DFT results

a Ge dangling bond (backed by two Si and one Ge) near the interface of SiO2 on relaxed Si0.5Ge0.5(001), 0.5 Å into the Si0.5Ge0.5 from interface 2 by HSE06 (remark: one site in one model; one charge is only metastable; this method failed its lab check on Si and SiC) → thermodynamic charge transition level ε(+1/0) referenced to the Si0.5Ge0.5 valence band maximum -0.48 eV
interstitial H near the Si0.5Ge0.5/Si(001) heterointerface, Si0.5Ge0.5 coherent with the Si substrate, 1.4 Å into the Si from interface 1, bonded to 2 Si at charge +1, bonded to 1 Si at charge -1 by HISS (remark: one site in one model; the same calculation in HSE06 missed its lab check) → thermodynamic charge transition level ε(+1/-1) referenced to the Si0.5Ge0.5 valence band maximum 0.44 eV